HSE06, intrinsic part, bands filled at 300 K run on CdBi6Te4 (P3m1, trigonal) finished: spin Hall conductivity in HSE06 = 308 ħ/e S/cm, spin Hall conductivity in HSE06 with the spin along its own flow = 115 ħ/e S/cm
HSE06, intrinsic part, bands filled at 300 K run on BiSbPo (P3m1, trigonal) finished: spin Hall conductivity in HSE06 = 393 ħ/e S/cm, spin Hall conductivity in HSE06 with the spin along its own flow = 224 ħ/e S/cm
HSE06, intrinsic part, bands filled at 300 K run on WTe2 (Pnma, orthorhombic) finished: spin Hall conductivity in HSE06 = -91 ħ/e S/cm, spin Hall conductivity in HSE06 with the spin along its own flow = 191 ħ/e S/cm
HSE06, intrinsic part, bands filled at 300 K run on Ta5Ba2O9 (P4/mmm, tetragonal) finished: spin Hall conductivity in HSE06 = -37 ħ/e S/cm, spin Hall conductivity in HSE06 with the spin along its own flow = 26 ħ/e S/cm
HSE06, intrinsic part, bands filled at 300 K run on TaHfCP (R3m, rhombohedral) finished: spin Hall conductivity in HSE06 = -131 ħ/e S/cm, spin Hall conductivity in HSE06 with the spin along its own flow = 129 ħ/e S/cm
HSE06, intrinsic part, bands filled at 300 K run on Bi3TlK2 (P-3m1, trigonal) finished: spin Hall conductivity in HSE06 = 180 ħ/e S/cm, spin Hall conductivity in HSE06 with the spin along its own flow = 103 ħ/e S/cm
HSE06, intrinsic part, bands filled at 300 K run on PtBaGe (P213, cubic) finished: spin Hall conductivity in HSE06 = 228 ħ/e S/cm, spin Hall conductivity in HSE06 with the spin along its own flow = 5 ħ/e S/cm